Calculated properties

[RPBE//rev-vdW-DF2] atomic Si adsorbed on Si-terminated MnP-type RhSi(011) (axes b < a < c) precovered with 12.6 Si per nm², periodic surface cell of 1.58 square nanometres (remark: the same calculation in rev-vdW-DF2 missed its lab check on clean surfaces; the surface itself rearranges; the search may have missed a lower arrangement of the layer): formation energy relative to SiH4(g) and H2(g) = 0.04 eV, ΔΔE_ads vs. clean surface (positive = weaker binding) = 0.41 eV
[DFT-HSE06] interstitial O near the interface of Al2SiO5 on GaN(0001), 0.4 Å into the amorphous Al2SiO5 from interface 2, the N face, (000-1), of GaN against Al2SiO5, bonded to 1 H + 1 N at charge 0, bonded to 2 Al at charge -2, Fermi level at the VBM of GaN, against O2 molecules (remark: one site in one model; includes a wider rearrangement of the stack; not checked against measurements): defect formation energy in charge state -2 = 1.64 eV
[DFT-HSE06] V_O defect in the interface region of a-La2O3 on a-SiO2, interface 2, depth 0.1 Å into a-SiO2, CN(La) = 2, CN(Si) = 1, Fermi energy at the a-La2O3 VBM, molecular O2 as reference (remark: one site in one model; not converged with the cell's size; not checked against measurements): defect formation energy in charge state +1 = 2.56 eV, defect formation energy in charge state 0 = 5.18 eV
[DFT-HSE06] C on Si's site near the interface of SiO2 on the polar faces of 4H-SiC, 1.3 Å into the amorphous SiO2 from interface 2, the C face, (000-1), of 4H-SiC against SiO2, at a site bonded to 4 O, Fermi level at the VBM of 4H-SiC, against graphite and Si (remark: one site in one model; involves a charge that breaks a bond of the interface's own; not checked against measurements): defect formation energy in charge state -1 = 8.94 eV
[DD-PBE0] interstitial O in amorphous Ga-Zn-O with an Ga/Zn atomic ratio of 2/1, at a site where it rests at charge 0 as a peroxide ion, with O bonded to Ga at 1.95 Å, Zn at 2.03 Å, Ga at 2.03 Å, and O bonded to Ga at 1.99 Å, Zn at 2.22 Å, Fermi level at the conduction band minimum, against ½O2 (remark: a learned potential made the glass; not checked against measurements, and a related check on crystals missed; a single hole may be bound too weakly; one site in one model; a lower form of another sort isn't counted): formation energy in charge state -1 = -0.24 eV
[optB88-vdW//rev-vdW-DF2] Ni(CH3NC(CH3)NCH2) adsorbed on Ni/Si-terminated NiSi(010) (axes b < a < c) (remark: the same calculation in rev-vdW-DF2 missed its lab check): formation energy referenced to solid Ni and gas-phase CH4, NH3 and H2 = 1.86 eV
[DFT-r2SCAN] As vacancy close to the GaAs(110)/HfO2 interface, 5.0 Å into the GaAs from interface 1, the upper (110) face of GaAs against HfO2, at a site bonded to 4 Ga, Fermi level at the VBM of GaAs, against grey As (remark: one site in one model; the defect moves or rebonds away from this site; not checked against measurements): defect formation energy in charge state -2 = 4.93 eV, defect formation energy in charge state -3 = 5.41 eV
[DFT-r2SCAN] V_Ge near the SiO2/Si0.5Ge0.5(001) interface with Si0.5Ge0.5 coherently strained to Si, interface 1, 2.1 Å on the Si0.5Ge0.5 side, 2 Ge + 2 Si coordination at the site, EF = EV of Si0.5Ge0.5, vs. Ge (remark: one site in one model; the defect moves or rebonds away from this site; includes a wider rearrangement of the stack; its rebonding leaves an atom further out short of a bond; not checked against measurements): defect formation energy in charge state 0 = 1.73 eV
[DFT-r2SCAN] interstitial H near the interface of Si2N2O on Si(001), 0.4 Å into the amorphous Si2N2O from interface 2, bonded to 1 N at charge +1, bonded to 1 N at charge -1, Fermi level at the VBM of Si, against H2 molecules (remark: one site in one model; not checked against measurements): defect formation energy in charge state +1 = -0.80 eV
[RPBE//rev-vdW-DF2] Al(CH3)I on Al/Cu-terminated θ-CuAl2(101) (remark: the same calculation in rev-vdW-DF2 missed its lab check): formation energy referenced to solid Al and gas-phase CH4, HI and H2 = -0.78 eV
[RPBE//rev-vdW-DF2] SiIN(CH3)2 adsorbed on Si/Ti-terminated Ti5Si3(0001) (remark: the same calculation in rev-vdW-DF2 missed its lab check; the program warned about an electronic state): formation energy referenced to gas-phase CH4, NH3, SiH4, HI and H2 = -0.02 eV
[rev-vdW-DF2] CH3C(CH2)NC(CH2)NC(CH2)CH3 adsorbed on Al/Cu-terminated η2-CuAl(001) (axes b < c < a) (remark: this method missed its lab check): formation energy referenced to gas-phase CH4, NH3 and H2 = 6.88 eV
[DFT-HSE06] hydrogen interstitial close to the amorphous HfO2/amorphous In2O3 interface, on the a-In2O3 side, 0.6 Å from interface 1, bonds: 1 O at charge +1, 2 Hf and 1 In at charge -1, Fermi level at the valence band maximum of a-In2O3, chemical potential from H2 molecules (remark: one site in one model; not checked against measurements): defect formation energy in charge state 0 = 2.44 eV, defect formation energy in charge state -1 = 3.50 eV
[DFT-HSE06] interstitial H in amorphous In-Sc-O with an In/Sc atomic ratio of 5/1, mean over 3 sites with 3 In in the first shell, EF at the CBM, with respect to ½H2 (remark: a learned potential made the glass; not checked against measurements): formation energy of the defect with charge -1 (non-hydride configurations excluded at charge -1) = 0.73 eV
[r2SCAN+rVV10//rev-vdW-DF2] SiH3SiHSiH3 adsorbate on Co/Si-terminated CoSi(100) with a preadsorbed iPr-amd density of 1.3 nm⁻², 1.56 nm² cell, iPr-amd: N,N'-diisopropylacetamidinate (remark: the same calculation in rev-vdW-DF2 missed its lab check on clean surfaces; the slab's lower magnetic state isn't used): formation energy relative to SiH4(g) and H2(g) = -3.03 eV
[RPBE//rev-vdW-DF2] atomic H adsorbed on Si-terminated Mo3Si(110) precovered with 14.8 H per nm², 1.35 nm² cell (remark: the same calculation in rev-vdW-DF2 missed its lab check on clean surfaces): energy of formation from H2(g) = -0.10 eV, ΔΔE_ads vs. clean surface (positive = weaker binding) = -0.17 eV
[r2SCAN+rVV10//rev-vdW-DF2] adsorbed RuHF4 on Al/Ru-terminated RuAl(110) (remark: the same calculation in rev-vdW-DF2 missed its lab check; the slab's lower magnetic state isn't used): formation energy referenced to solid Ru and gas-phase HF and H2 = -1.58 eV
[rev-vdW-DF2] CHCCHCC on Al-terminated NiAl(100) (remark: this method missed its lab check): formation energy relative to CH4(g) and H2(g) = 6.01 eV
[DFT-HSE06] molecular O2 at an interstitial site in a-Ga-Zn-O (Ga:Zn atomic ratio 5:1), adjacent to a void, where the charge 0 state is a triplet O2 molecule with no metal bound to either O, Fermi energy at the conduction band edge, relative to gaseous O2 (remark: a learned potential made the glass; not checked against measurements, and a related check on crystals missed; without dispersion; one site in one model): formation energy in charge state 0 = 1.34 eV, formation energy in charge state -1 = 0.52 eV, formation energy in charge state -2 = -0.59 eV
[DFT-HSE06] Cl on O's site in amorphous In-Zn oxide (In:Zn = 1:5), at an O site originally bonded to Zn at 1.96 Å, Zn at 1.99 Å, Zn at 2.01 Å, Zn at 2.09 Å, Fermi level at the conduction band minimum, against ½Cl2 and ½O2 (remark: a learned potential made the glass; not checked against measurements; one site in one model): formation energy in charge state +1 = 1.07 eV
[HISS] interstitial H near the interfaces of HfO2 over SiO2 on Si(001), 2.0 Å into the amorphous HfO2 from interface 3, the second interface of SiO2 with HfO2, bonded to 1 O at charge +1, bonded to 2 Hf at charge -1, Fermi level at the VBM of Si, against H2 molecules (remark: one site in one model; its depth differs with its charge; not checked against measurements): defect formation energy in charge state -1 = 0.94 eV
[rev-vdW-DF2] atomic hydrogen adsorbed on molybdenum (321) with chlorine preadsorbed at 7.2 atoms/nm², periodic surface cell of 1.11 square nanometres (remark: this method missed its lab check on clean surfaces): energy of formation from H2(g) = -0.61 eV, ΔΔE_ads vs. clean surface (positive = weaker binding) = 0.16 eV
[RPBE//rev-vdW-DF2] CH2CHCO adsorbed on Ni(111) (remark: the same calculation in rev-vdW-DF2 missed its lab check): formation energy referenced to gas-phase CH4, H2O and H2 = 4.79 eV
[DFT-r2SCAN] interstitial O in amorphous In-Ga-O with an In/Ga atomic ratio of 1/1, site hosting a peroxo group at defect charge 0, one O neighboring Ga at 2.00 Å and In at 2.16 Å, its partner three In at 2.22, 2.34 and 2.53 Å, Fermi level at the bottom of the conduction band, with respect to 1/2 O2 (remark: a learned potential made the glass; not checked against measurements, and a related check on crystals missed; a single hole may be bound too weakly; one site in one model; includes a lasting rearrangement of the glass): formation energy in charge state -1 = 0.16 eV